Simulation summary

DFT-LDA predicts that tetragonal NiCo2GeSi2 (P4mm, no. 99) (fixed RuCo2GeSi2 cell) has a magnetization M of 0.00 μB/atom. DFT (r2SCAN) gives trigonal Al3BN2As2 (P3m1, no. 156) (fixed Al3BN2P2 cell) a lowest ω_opt(Γ) (< 0 if imaginary) of 60.24 cm-1.